Formula  System  Theory  Remark  O K-edge onset for O bonded to 1 In + 1 Ga + 1 Zn (σ = 0.25 Mb, 1 eV broadening, calibrated to expt. ZnO peak, avg. of 6 sites) [eV]  O K-edge XAS centroid (528–548 eV, 1 eV broadening, calibrated to the measured ZnO peak, averaged over 32 sites) [eV]  O K-edge XANES centroid energy (min. of 32 sites, range 528–548 eV, broadening 1 eV, calibrated to the expt. ZnO peak) [eV]  Highest O K-edge XAS centroid among 32 sites (528–548 eV window, 1 eV broadening, aligned to the experimental peak of ZnO) [eV]  1σ of the O K-edge XANES centroid (N = 32 sites) [eV]  O K-edge XAS centroid (528–548 eV, 1 eV broadening, calibrated to the measured ZnO peak), averaged over the 5 sites bonded to 2 In and 1 Ga [eV]
amorphous InGaZnO4 of low density (4.75 g/cm³)  O atom (of those within 4 Å) whose 1s level changes most at an O vacancy (charge 0)  r²SCAN with a full core hole  such values missed their lab check; a learned potential made the glass; some sites aren't minima in HSE06; some sites include a lasting rearrangement of the glass  531.13  538.41  538.08  539.02  0.20  538.53